First-principles data

Within binary-encounter-Bethe (BEB) theory on Hartree-Fock orbitals with an ωB97M-V threshold, gaseous TiBr3 (name: titanium tribromide) (remark: not checked against measurements; its ionization threshold is unsure; Hartree-Fock's electronic state may differ from DFT's) is found to have a Maxwellian-averaged ionization rate coefficient at an electron temperature of 2 eV of 3.9e-16 m³/s, a Maxwellian-averaged ionization rate coefficient at an electron temperature of 3 eV of 3.4e-15 m³/s, a Maxwellian-averaged ionization rate coefficient at an electron temperature of 5 eV of 2.3e-14 m³/s and a Maxwellian-averaged ionization rate coefficient at an electron temperature of 10 eV of 1.1e-13 m³/s.

gaseous CF3CHF (name: 1,2,2,2-tetrafluoroethyl radical) was studied in binary-encounter-Bethe (BEB) theory on Hartree-Fock orbitals with an ωB97M-V threshold (remark: not checked against measurements), where its Maxwellian-averaged ionization rate coefficient at an electron temperature of 2 eV equals 4e-17 m³/s, its Maxwellian-averaged ionization rate coefficient at an electron temperature of 3 eV equals 3.7e-16 m³/s, its Maxwellian-averaged ionization rate coefficient at an electron temperature of 5 eV equals 3.2e-15 m³/s and its Maxwellian-averaged ionization rate coefficient at an electron temperature of 10 eV equals 2.5e-14 m³/s.

Within binary-encounter-Bethe (BEB) theory on Hartree-Fock orbitals with an ωB97M-V threshold, gaseous BeF2 (name: beryllium difluoride) (remark: not checked against measurements; its ionization threshold is unsure) is found to have a Maxwellian-averaged ionization rate coefficient at an electron temperature of 2 eV of 6.8e-18 m³/s, a Maxwellian-averaged ionization rate coefficient at an electron temperature of 3 eV of 1.3e-16 m³/s, a Maxwellian-averaged ionization rate coefficient at an electron temperature of 5 eV of 1.6e-15 m³/s and a Maxwellian-averaged ionization rate coefficient at an electron temperature of 10 eV of 1.4e-14 m³/s.

gaseous AlHBr2 (name: dibromohydridoaluminium) was studied in binary-encounter-Bethe (BEB) theory on Hartree-Fock orbitals with an ωB97M-V threshold (remark: not checked against measurements), where its Maxwellian-averaged ionization rate coefficient at an electron temperature of 2 eV equals 2.6e-16 m³/s, its Maxwellian-averaged ionization rate coefficient at an electron temperature of 3 eV equals 2.5e-15 m³/s, its Maxwellian-averaged ionization rate coefficient at an electron temperature of 5 eV equals 1.7e-14 m³/s and its Maxwellian-averaged ionization rate coefficient at an electron temperature of 10 eV equals 8.6e-14 m³/s.

Within binary-encounter-Bethe (BEB) theory on Hartree-Fock orbitals with an ωB97M-V threshold, gaseous Ge(OMe)4 (name: tetramethoxygermane) (remark: not checked against measurements) is found to have a Maxwellian-averaged ionization rate coefficient at an electron temperature of 2 eV of 2.8e-16 m³/s, a Maxwellian-averaged ionization rate coefficient at an electron temperature of 3 eV of 2.6e-15 m³/s, a Maxwellian-averaged ionization rate coefficient at an electron temperature of 5 eV of 1.9e-14 m³/s and a Maxwellian-averaged ionization rate coefficient at an electron temperature of 10 eV of 1.1e-13 m³/s.

Within binary-encounter-Bethe (BEB) theory on Hartree-Fock orbitals with an ωB97M-V threshold, gaseous Mo(NtBu)H2 (name: (tert-butylimido)dihydridomolybdenum) (remark: not checked against measurements; Hartree-Fock's electronic state may differ from DFT's) is found to have a Maxwellian-averaged ionization rate coefficient at an electron temperature of 2 eV of 4.9e-16 m³/s, a Maxwellian-averaged ionization rate coefficient at an electron temperature of 3 eV of 3.7e-15 m³/s, a Maxwellian-averaged ionization rate coefficient at an electron temperature of 5 eV of 2.3e-14 m³/s and a Maxwellian-averaged ionization rate coefficient at an electron temperature of 10 eV of 1.2e-13 m³/s.

gaseous Mo(NtBu)2(NH2)2 (name: diamidobis(tert-butylimido)molybdenum) was studied in binary-encounter-Bethe (BEB) theory on Hartree-Fock orbitals with an ωB97M-V threshold (remark: not checked against measurements; Hartree-Fock's electronic state may differ from DFT's), where its Maxwellian-averaged ionization rate coefficient at an electron temperature of 2 eV equals 8.4e-16 m³/s, its Maxwellian-averaged ionization rate coefficient at an electron temperature of 3 eV equals 6.4e-15 m³/s, its Maxwellian-averaged ionization rate coefficient at an electron temperature of 5 eV equals 4.2e-14 m³/s and its Maxwellian-averaged ionization rate coefficient at an electron temperature of 10 eV equals 2.2e-13 m³/s.

Within binary-encounter-Bethe (BEB) theory on Hartree-Fock orbitals with an ωB97M-V threshold, gaseous SnMe2(iPr) (name: isopropyldimethyltin) (remark: not checked against measurements) is found to have a Maxwellian-averaged ionization rate coefficient at an electron temperature of 2 eV of 9.7e-16 m³/s, a Maxwellian-averaged ionization rate coefficient at an electron temperature of 3 eV of 5.6e-15 m³/s, a Maxwellian-averaged ionization rate coefficient at an electron temperature of 5 eV of 3e-14 m³/s and a Maxwellian-averaged ionization rate coefficient at an electron temperature of 10 eV of 1.4e-13 m³/s.

gaseous SiH2(AsH3) (name: (arsine)dihydridosilicon) was studied in binary-encounter-Bethe (BEB) theory on Hartree-Fock orbitals with an ωB97M-V threshold (remark: not checked against measurements), where its Maxwellian-averaged ionization rate coefficient at an electron temperature of 2 eV equals 8.2e-16 m³/s, its Maxwellian-averaged ionization rate coefficient at an electron temperature of 3 eV equals 4.7e-15 m³/s, its Maxwellian-averaged ionization rate coefficient at an electron temperature of 5 eV equals 2.3e-14 m³/s and its Maxwellian-averaged ionization rate coefficient at an electron temperature of 10 eV equals 9.2e-14 m³/s.

Within binary-encounter-Bethe (BEB) theory on Hartree-Fock orbitals with an ωB97M-V threshold, gaseous As(SiH3)2 (name: bis(silyl)arsenic) (remark: not checked against measurements) is found to have a Maxwellian-averaged ionization rate coefficient at an electron temperature of 2 eV of 5.5e-16 m³/s, a Maxwellian-averaged ionization rate coefficient at an electron temperature of 3 eV of 4e-15 m³/s, a Maxwellian-averaged ionization rate coefficient at an electron temperature of 5 eV of 2.3e-14 m³/s and a Maxwellian-averaged ionization rate coefficient at an electron temperature of 10 eV of 1.1e-13 m³/s.

Within binary-encounter-Bethe (BEB) theory on Hartree-Fock orbitals with an ωB97M-V threshold, gaseous BMeEt (name: ethyl(methyl)boron) (remark: not checked against measurements) is found to have a Maxwellian-averaged ionization rate coefficient at an electron temperature of 2 eV of 5.8e-16 m³/s, a Maxwellian-averaged ionization rate coefficient at an electron temperature of 3 eV of 3.1e-15 m³/s, a Maxwellian-averaged ionization rate coefficient at an electron temperature of 5 eV of 1.6e-14 m³/s and a Maxwellian-averaged ionization rate coefficient at an electron temperature of 10 eV of 7.7e-14 m³/s.

gaseous InEtCl2 (name: dichloro(ethyl)indium) was studied in binary-encounter-Bethe (BEB) theory on Hartree-Fock orbitals with an ωB97M-V threshold (remark: not checked against measurements), where its Maxwellian-averaged ionization rate coefficient at an electron temperature of 2 eV equals 2.6e-16 m³/s, its Maxwellian-averaged ionization rate coefficient at an electron temperature of 3 eV equals 2.5e-15 m³/s, its Maxwellian-averaged ionization rate coefficient at an electron temperature of 5 eV equals 1.8e-14 m³/s and its Maxwellian-averaged ionization rate coefficient at an electron temperature of 10 eV equals 1e-13 m³/s.

Within binary-encounter-Bethe (BEB) theory on Hartree-Fock orbitals with an ωB97M-V threshold, gaseous CFI (name: fluoroiodomethylene) (remark: not checked against measurements) is found to have a Maxwellian-averaged ionization rate coefficient at an electron temperature of 2 eV of 3.1e-16 m³/s, a Maxwellian-averaged ionization rate coefficient at an electron temperature of 3 eV of 2.3e-15 m³/s, a Maxwellian-averaged ionization rate coefficient at an electron temperature of 5 eV of 1.3e-14 m³/s and a Maxwellian-averaged ionization rate coefficient at an electron temperature of 10 eV of 6e-14 m³/s.

gaseous Cu(CNMe) (name: (methyl isocyanide)copper) was studied in binary-encounter-Bethe (BEB) theory on Hartree-Fock orbitals with an ωB97M-V threshold (remark: not checked against measurements; Hartree-Fock's electronic state may differ from DFT's), where its Maxwellian-averaged ionization rate coefficient at an electron temperature of 2 eV equals 2.8e-15 m³/s, its Maxwellian-averaged ionization rate coefficient at an electron temperature of 3 eV equals 9.3e-15 m³/s, its Maxwellian-averaged ionization rate coefficient at an electron temperature of 5 eV equals 2.9e-14 m³/s and its Maxwellian-averaged ionization rate coefficient at an electron temperature of 10 eV equals 8.9e-14 m³/s.

Within binary-encounter-Bethe (BEB) theory on Hartree-Fock orbitals with an ωB97M-V threshold, gaseous V(O)Me2 (name: dimethyloxovanadium) (remark: not checked against measurements; Hartree-Fock's electronic state may differ from DFT's) is found to have a Maxwellian-averaged ionization rate coefficient at an electron temperature of 2 eV of 2.6e-16 m³/s, a Maxwellian-averaged ionization rate coefficient at an electron temperature of 3 eV of 2e-15 m³/s, a Maxwellian-averaged ionization rate coefficient at an electron temperature of 5 eV of 1.3e-14 m³/s and a Maxwellian-averaged ionization rate coefficient at an electron temperature of 10 eV of 7.1e-14 m³/s.

Within binary-encounter-Bethe (BEB) theory on Hartree-Fock orbitals with an ωB97M-V threshold, gaseous ZnMe2(NCMe) (name: (acetonitrile)dimethylzinc) (remark: not checked against measurements) is found to have a Maxwellian-averaged ionization rate coefficient at an electron temperature of 2 eV of 4.6e-16 m³/s, a Maxwellian-averaged ionization rate coefficient at an electron temperature of 3 eV of 3.3e-15 m³/s, a Maxwellian-averaged ionization rate coefficient at an electron temperature of 5 eV of 2e-14 m³/s and a Maxwellian-averaged ionization rate coefficient at an electron temperature of 10 eV of 1e-13 m³/s.

Within binary-encounter-Bethe (BEB) theory on Hartree-Fock orbitals with an ωB97M-V threshold, gaseous GeH2 (name: germylene) (remark: not checked against measurements) is found to have a Maxwellian-averaged ionization rate coefficient at an electron temperature of 2 eV of 3.1e-16 m³/s, a Maxwellian-averaged ionization rate coefficient at an electron temperature of 3 eV of 2.1e-15 m³/s, a Maxwellian-averaged ionization rate coefficient at an electron temperature of 5 eV of 1.1e-14 m³/s and a Maxwellian-averaged ionization rate coefficient at an electron temperature of 10 eV of 4.7e-14 m³/s.

gaseous MoO2Cl (name: chlorodioxomolybdenum) was studied in binary-encounter-Bethe (BEB) theory on Hartree-Fock orbitals with an ωB97M-V threshold (remark: not checked against measurements; Hartree-Fock's electronic state may differ from DFT's), where its Maxwellian-averaged ionization rate coefficient at an electron temperature of 2 eV equals 1.2e-16 m³/s, its Maxwellian-averaged ionization rate coefficient at an electron temperature of 3 eV equals 1.2e-15 m³/s, its Maxwellian-averaged ionization rate coefficient at an electron temperature of 5 eV equals 9e-15 m³/s and its Maxwellian-averaged ionization rate coefficient at an electron temperature of 10 eV equals 5.4e-14 m³/s.

gaseous MoCl5(OMe2) (name: pentachloro(dimethyl ether)molybdenum) was studied in binary-encounter-Bethe (BEB) theory on Hartree-Fock orbitals with an ωB97M-V threshold (remark: not checked against measurements; its ionization threshold is unsure; Hartree-Fock's electronic state may differ from DFT's), where its Maxwellian-averaged ionization rate coefficient at an electron temperature of 2 eV equals 4.9e-16 m³/s, its Maxwellian-averaged ionization rate coefficient at an electron temperature of 3 eV equals 4.3e-15 m³/s, its Maxwellian-averaged ionization rate coefficient at an electron temperature of 5 eV equals 3.1e-14 m³/s and its Maxwellian-averaged ionization rate coefficient at an electron temperature of 10 eV equals 1.7e-13 m³/s.

gaseous AlF (name: aluminium monofluoride) was studied in binary-encounter-Bethe (BEB) theory on Hartree-Fock orbitals with an ωB97M-V threshold (remark: not checked against measurements), where its Maxwellian-averaged ionization rate coefficient at an electron temperature of 2 eV equals 2.1e-16 m³/s, its Maxwellian-averaged ionization rate coefficient at an electron temperature of 3 eV equals 1.4e-15 m³/s, its Maxwellian-averaged ionization rate coefficient at an electron temperature of 5 eV equals 7.7e-15 m³/s and its Maxwellian-averaged ionization rate coefficient at an electron temperature of 10 eV equals 3.3e-14 m³/s.

gaseous Co(OH) (name: hydroxocobalt) was studied in binary-encounter-Bethe (BEB) theory on Hartree-Fock orbitals with an ωB97M-V threshold (remark: not checked against measurements; its ionization threshold is unsure; Hartree-Fock's electronic state may differ from DFT's; spin-contaminated), where its Maxwellian-averaged ionization rate coefficient at an electron temperature of 2 eV equals 3.5e-16 m³/s, its Maxwellian-averaged ionization rate coefficient at an electron temperature of 3 eV equals 2e-15 m³/s, its Maxwellian-averaged ionization rate coefficient at an electron temperature of 5 eV equals 9.5e-15 m³/s and its Maxwellian-averaged ionization rate coefficient at an electron temperature of 10 eV equals 4e-14 m³/s.

Within binary-encounter-Bethe (BEB) theory on Hartree-Fock orbitals with an ωB97M-V threshold, gaseous BOF2 (name: difluorooxoboron) (remark: not checked against measurements) is found to have a Maxwellian-averaged ionization rate coefficient at an electron temperature of 2 eV of 5.5e-18 m³/s, a Maxwellian-averaged ionization rate coefficient at an electron temperature of 3 eV of 1.1e-16 m³/s, a Maxwellian-averaged ionization rate coefficient at an electron temperature of 5 eV of 1.5e-15 m³/s and a Maxwellian-averaged ionization rate coefficient at an electron temperature of 10 eV of 1.5e-14 m³/s.

gaseous AlMe2I (name: iododimethylaluminium) was studied in binary-encounter-Bethe (BEB) theory on Hartree-Fock orbitals with an ωB97M-V threshold (remark: not checked against measurements), where its Maxwellian-averaged ionization rate coefficient at an electron temperature of 2 eV equals 5.6e-16 m³/s, its Maxwellian-averaged ionization rate coefficient at an electron temperature of 3 eV equals 4.2e-15 m³/s, its Maxwellian-averaged ionization rate coefficient at an electron temperature of 5 eV equals 2.5e-14 m³/s and its Maxwellian-averaged ionization rate coefficient at an electron temperature of 10 eV equals 1.2e-13 m³/s.

Within binary-encounter-Bethe (BEB) theory on Hartree-Fock orbitals with an ωB97M-V threshold, gaseous Re(OH)2 (name: dihydroxorhenium) (remark: not checked against measurements; its ionization threshold is unsure; Hartree-Fock's electronic state may differ from DFT's; a ground state's spin is unsure) is found to have a Maxwellian-averaged ionization rate coefficient at an electron temperature of 2 eV of 3.1e-16 m³/s, a Maxwellian-averaged ionization rate coefficient at an electron temperature of 3 eV of 2.1e-15 m³/s, a Maxwellian-averaged ionization rate coefficient at an electron temperature of 5 eV of 1.2e-14 m³/s and a Maxwellian-averaged ionization rate coefficient at an electron temperature of 10 eV of 6e-14 m³/s.